First-principles data

crystal, case, method, remark, anharmonic frequency (Morse estimate) [cm-1]
amorphous SiO₂ surface with 4.1 OH groups per nm², "band of the O-H stretch of hydrogen-bonded OH bonded to Si (one mode per cell) at the reacting site after the step O-H* + (O)2Hf(C5H5)(NMe2)* → (O)3Hf(C5H5)* + HNMe2 (earlier: HfCp(NMe2)3 binds at O-H and loses NMe2 as HNMe2, then the grafted group loses NMe2 as HNMe2 to another O-H), 1.5 nm² supercell", r²SCAN+rVV10, "such values missed their lab check in r2SCAN+rVV10; one small patch, and a learned potential made the glass; the product may have lower forms; rough for a hydrogen-bonded group", 3456
hydroxylated (001) face of monoclinic-phase HfO₂ with bridge-bonded OH at an areal density of 7.6 nm⁻², "band of the O-H stretch of weakly hydrogen-bonded OH bonded to two Hf (one mode per cell) at the reacting site before the step O-H* + O-MoO2Cl* → (O)2MoO2* + HCl (earlier: MoO2Cl2 binds at O-H and loses Cl as HCl), 1.1 nm² supercell", r²SCAN+rVV10, such values missed their lab check in r2SCAN+rVV10; rough for a hydrogen-bonded group, 3535
β-Si₃N₄(0001) with surface densities of 6.0 nm⁻² for OH and 6.0 nm⁻² for NH, "band of the O-H stretch of hydrogen-bonded OH bonded to Si (the lower in wavenumber of 2 such; one mode per cell) at the reacting site after the step O-H* + Hf(NMe2)4 → O-Hf(NMe2)3* + HNMe2, 1.5 nm² supercell", r²SCAN+rVV10, such values missed their lab check in r2SCAN+rVV10; the product may have lower forms; rough for a hydrogen-bonded group, 3234
amorphous InGaZnO4 with 6.9 OH per nm², "band of the O-H stretch of hydrogen-bonded OH bonded to two Zn (one mode per cell) at the reacting site after the step O-HfCl3* + H2O → O-HfCl2(OH)* + HCl (earlier: HfCl4 binds at O-H and loses Cl as HCl), 1.2 nm² cell", r²SCAN+rVV10, "such values missed their lab check in r2SCAN+rVV10; one small patch, and a learned potential made the glass; other bonds also changed, which the equation doesn't show; the product may have lower forms; rough for a hydrogen-bonded group", 3348